DFT results

SrAl₂SiO₃N₂ (P2₁2₁2₁, orthorhombic); r2SCAN; 3p orbital population per Al atom (occupied states) 0.8; occupied Al 3p band centre relative to the VBM -3.61 eV; 3p orbital population per Si atom (occupied states) 1.1; occupied Si 3p band centre relative to the VBM -4.19 eV; 2p orbital population per O atom (occupied states) 5.2; occupied O 2p band centre relative to the VBM -3.02 eV
AuScTe₂ (P4̄2₁m, tetragonal); r2SCAN+rVV10; 5p orbital population per Te atom (occupied states) 4.6; occupied Te 5p band centre relative to the VBM -3.34 eV
YAm₄O₉ (Imm2, orthorhombic); r2SCAN; 2p orbital population per O atom (occupied states) 4.7; oxygen 2p band centre (filled states only, Fermi level at zero) -3.54 eV
Hf₃NbGa₂ (Cmmm, orthorhombic); r2SCAN; 5d orbital population per Hf atom (occupied states) 3.0; hafnium 5d band centre (filled states only, Fermi level at zero) -1.71 eV; 4d orbital population per Nb atom (occupied states) 4.4; niobium 4d band centre (filled states only, Fermi level at zero) -1.27 eV; 4s orbital population per Ga atom (occupied states) 1.1; gallium 4s band centre (filled states only, Fermi level at zero) -6.72 eV